At the WC level, Au3AlGa2O6 in C2/m shows a computed minimum vertical band gap of 0.498 eV. At the evGW0@r2SCAN level, CaMnBr4Cl2 in C2 shows a computed bandgap energy of 2.65 eV.